Calculated properties

[r²SCAN+rVV10] tetragonal NaCu3Zn2Sn2Se8 in P-4: magnetic moment = 0.00 μ_B/atom
[r²SCAN] rhombohedral Sr3Ru2O9 in R-3m: magnetic moment = 0.00 μ_B/atom
[r²SCAN] tetragonal HfCu2Si2 in P4/nmm: magnetic moment = 0.00 μ_B/atom
[r²SCAN] α-silver(II) sulfate in C2/c: magnetic moment = 0.00 μ_B/atom
[r²SCAN+rVV10] monoclinic yttrium disilicate (Y2Si2O7) in C2: magnetic moment = 0.00 μ_B/atom
[PBEsol] Tl2OsO5 in P63/m: magnetic moment = 0.00 μ_B/atom
[r²SCAN] ScNi in Cmcm: magnetic moment = 0.00 μ_B/atom
[r²SCAN+U] orthorhombic magnesium tungstate (MgWO4) in Cmmm: magnetic moment = 0.00 μ_B/atom
[r²SCAN] tetragonal Zr2Ge in I4/mcm: magnetic moment = 0.00 μ_B/atom
[PBEsol] tetragonal BeAl2C2 in I-42d: magnetic moment = 0.00 μ_B/atom
[r²SCAN] Ta3RhGe2C in F-43m: magnetic moment = 0.00 μ_B/atom
[r²SCAN+rVV10] Al2Cr2Se5 in R-3m (remark: the magnetic order is undecided): magnetic moment = 0.00 μ_B/atom